Computed values

Q: What does PBE+SOC give for a sheet of GeBi2Te4 in R-3m (2 layers)?
A: The electron affinity (EA) is 4.71 eV.

Q: What does GGA-PBE give for a Cd-on-Ga substitution in GaAl in No. 39 (1 of 16 replaced)?
A: The substitution energy is 0.51 eV.

Q: What does PET-OMAD-S+D3(BJ) (machine-learned potential) give for Sn3SSe5 in Cm?
A: The lowest optical phonon frequency at Γ (imaginary shown as negative) is 56.58 cm⁻¹.

Task: estimate the GGA-PBE result for a Hf-on-Sn substitution (site 3 of 3) in Sn3S2Se4 in No. 156 (1 of 12 replaced) (remark: doubtful: it includes the strain energy of another functional's geometry).
Answer: substitution energy -2.82 eV

Q: What does LDA give for a (0 0 1)-oriented surface of SnS2 in No. 227 (7.9 Å slab) (remark: doubtful: it includes the strain energy of another functional's geometry)?
A: The E_surf is 0.49 J m-2.

Task: estimate the GGA-PBE result for a (0001)-oriented surface of beta-Sn3N4 (5.2 Å slab).
Answer: E_surf 1.54 J m-2

Task: estimate the SevenNet-l3i5 (machine-learned potential) result for a (0 1 0)-oriented surface of CoV2Se4 in No. 12 (8.3 Å slab).
Answer: E_surf 0.60 J m-2

Task: estimate the GGA-PBEsol result for In2Al3P4As in No. 160.
Answer: directionally averaged hole effective mass (harmonic mean) 0.252 m₀